Within r2SCAN ΔSCF, the nearest metal to an H on metal at an O vacancy holding one H (charge -1; with two electrons trapped on metals) in amorphous In-Zn-O with In:Zn = 2:1 (remark: not checked against measurements; a learned potential made the glass; without the cell's charged background, about 0.2 eV higher per unit of positive charge; most sites may ionize in a larger cell; some sites aren't minima in HSE06; some sites include a lasting rearrangement of the glass; most sites are probably less stable than at charge +1) is found to have a lowest Zn 2p binding energy shift among 8 Zn sites with respect to the Zn average in the defect-free film of 0.00 eV and a Zn 2p binding energy minus its mean over Zn atoms in the defect-free film, highest of 8 sites where the atom in question is Zn of 0.40 eV.
A Zn atom (with a share of the trapped electrons; neighbours O at 1.97 and 2.03 Å; nearest metal Zn at 2.47 Å; 1.23 Å from the defect) at an O vacancy with one H 2.7 Å away (charge -1; as H on metal; the missing O was bonded to 1 In and 2 Zn; the metals nearest to the vacant site are Zn at 1.2 Å, Zn at 1.8 Å, In at 2.3 Å, Ga at 2.9 Å and Ga at 2.9 Å) in non-crystalline InGaZnO4 was studied in HSE06 ΔSCF on r2SCAN geometries (remark: not checked against measurements; a learned potential made the glass; metals trap two of the electrons, and in HSE06 such forms are almost never as stable as charge +1; without the cell's charged background, about 0.2 eV higher per unit of positive charge), where its ΔBE(Zn 2p) relative to the Zn mean in the defect-free film equals 0.40 eV.
A Zn atom (neighbours O at 1.97, 1.99, 2.00 and 2.00 Å; nearest metal Zn at 2.75 Å) in amorphous In-Zn oxide (In:Zn = 1:3) (defect-free, quenched sample 6) was studied in r2SCAN ΔSCF (remark: not checked against measurements; a learned potential made the glass), where its ΔBE(Zn 2p) relative to the Zn mean in the defect-free film equals -0.29 eV.
Within HSE06 ΔSCF, a Zn atom (bonded to 3 O at 1.97 to 2.15 Å and 1 Ga at 2.48 Å; 1.6 Å from the defect's centre; 1.3 Å into the amorphous In3GaZn2O8 from the interface) at an O vacancy (charge 0; 0.5 Å into the amorphous In3GaZn2O8 from the interface) in a stack of amorphous HfO2 on an amorphous In3GaZn2O8 substrate (remark: atoms' shifts narrowly missed their lab check; one small model of the interface) is found to have a Zn 2p binding energy shift relative to the average inside the defect-free amorphous In3GaZn2O8 of -0.01 eV.
Within HSE06 ΔSCF on r2SCAN geometries, the nearest metal to an H on metal at an O vacancy holding two H (charge +2) in amorphous In-Zn oxide (In:Zn = 1:5) (remark: not checked against measurements; a learned potential made the glass; without the cell's charged background, about 0.2 eV higher per unit of positive charge; some sites include a lasting rearrangement of the glass) is found to have a Zn 2p BE shift vs. the defect-free film's Zn mean (average of 5 Zn sites) of 0.26 eV, a lowest Zn 2p binding energy shift among 5 Zn sites with respect to the Zn average in the defect-free film of 0.12 eV and a Zn 2p binding energy minus its mean over Zn atoms in the defect-free film, highest of 5 sites where the atom in question is Zn of 0.39 eV.
A Zn atom (neighbours O at 1.96, 2.04, 2.04, 2.07 and 2.25 Å; nearest metal Ga at 3.03 Å; 3.2 Å from the defect) at an O vacancy (charge +2; the missing O was bonded to 1 In, 2 Ga and 1 Zn; nearest metals In at 2.4 Å, Ga at 2.5 Å, Zn at 2.7 Å, Ga at 2.8 Å and Zn at 3.2 Å) in a-InGaZnO (In:Ga:Zn = 1:4:1) was studied in HSE06 ΔSCF on r2SCAN geometries (remark: not checked against measurements; a learned potential made the glass; includes a lasting rearrangement of the glass; without the cell's charged background, about 0.2 eV higher per unit of positive charge), where its ΔBE(Zn 2p) relative to the Zn mean in the defect-free film equals -0.21 eV.
Within HSE06 ΔSCF on r2SCAN geometries, a Zn atom (neighbours O at 1.95, 1.95 and 2.01 Å; H at 1.60 Å; nearest metal Zn at 2.67 Å; 1.6 Å from the defect) at an O vacancy holding one H (charge -1; as H on metal; the missing O was bonded to 4 Zn; nearest metals Zn at 1.7 Å, Zn at 1.7 Å, Zn at 1.9 Å, Zn at 2.3 Å and Zn at 3.2 Å) in amorphous In-Zn-O with In:Zn = 1:2 (remark: not checked against measurements; a learned potential made the glass; it may ionize in a larger cell; metals trap two of the electrons, and in HSE06 such forms are almost never as stable as charge +1; without the cell's charged background, about 0.2 eV higher per unit of positive charge) is found to have a ΔBE(Zn 2p) relative to the Zn mean in the defect-free film of 0.30 eV.
Within r2SCAN ΔSCF, a Zn atom (neighbours O at 1.95, 1.98 and 1.99 Å; H at 1.74 Å; nearest metal Zn at 2.75 Å; 1.74 Å from the defect) at an O vacancy holding one H (charge +1; as H on metal; the missing O was bonded to 3 In and 1 Zn; nearest metals Zn at 2.0 Å, In at 2.3 Å, In at 2.4 Å, In at 2.8 Å and In at 2.8 Å) in a-InGaZnO (In:Ga:Zn = 5:1:6) (remark: not checked against measurements; a learned potential made the glass; without the cell's charged background, about 0.2 eV higher per unit of positive charge) is found to have a ΔBE(Zn 2p) relative to the Zn mean in the defect-free film of 0.45 eV.
A Zn atom (bonded to 4 O at 1.98 to 2.17 Å and 1 F at 2.19 Å; bonded to the added F; 7.0 Å into the amorphous InGaZnO4 from the other interface) at an O vacancy with added F (charge +1; 6.3 Å into the amorphous InGaZnO4 from the interface) in a stack of amorphous Al2O3 on an amorphous InGaZnO4 substrate was studied in PBEsol ΔSCF on HSE06 geometries (remark: atoms' shifts narrowly missed their lab check; one small model of the interface), where its Zn 2p binding energy shift relative to the average inside the defect-free amorphous InGaZnO4 equals 0.72 eV, its initial-state contribution to the Zn 2p core-level shift relative to the mean line position inside defect-free amorphous InGaZnO4 equals 0.59 eV and its ΔBE(Zn 2p), final-state component, w.r.t. avg. BE inside defect-free a-InGaZnO4 equals 0.13 eV.
Within r2SCAN ΔSCF, a Zn atom (neighbours O at 1.97, 1.99 and 2.03 Å; H at 1.56 Å; nearest metal Zn at 2.90 Å; 1.56 Å from the defect) at interstitial H (charge -1; as H on metal; nearest metals Zn at 1.6 Å, Ga at 2.6 Å, Zn at 2.7 Å, Zn at 3.0 Å and Ga at 3.0 Å) in amorphous Ga-Zn oxide (Ga:Zn = 1:5) (remark: not checked against measurements; a learned potential made the glass; usually not the lowest form at this charge; includes a lasting rearrangement of the glass; without the cell's charged background, about 0.2 eV higher per unit of positive charge) is found to have a ΔBE(Zn 2p) relative to the Zn mean in the defect-free film of 0.01 eV.
Within r2SCAN ΔSCF, a Zn atom (with a share of the trapped electrons; neighbours O at 2.05, 2.14 and 2.26 Å; nearest metal Zn at 2.42 Å; 4.21 Å from the defect) at an O vacancy holding one H (charge -1; as H on metal; the missing O was bonded to 1 Ga and 2 Zn; nearest metals Ga at 1.7 Å, Zn at 2.0 Å, Zn at 2.3 Å, Zn at 2.8 Å and Ga at 3.6 Å) in amorphous Ga-Zn-O with Ga:Zn = 1:1 (remark: not checked against measurements; a learned potential made the glass; it may ionize in a larger cell; metals trap two of the electrons; without the cell's charged background, about 0.2 eV higher per unit of positive charge) is found to have a ΔBE(Zn 2p) relative to the Zn mean in the defect-free film of -0.20 eV.
Within r2SCAN ΔSCF, a Zn atom (neighbours O at 1.86, 1.95, 1.96 and 2.25 Å; nearest metal Ga at 2.75 Å) in a-InGaZnO (In:Ga:Zn = 1:3:6) (melt-quench model no. 8, without defects) (remark: not checked against measurements; a learned potential made the glass) is found to have a ΔBE(Zn 2p) relative to the Zn mean in the defect-free film of -0.23 eV.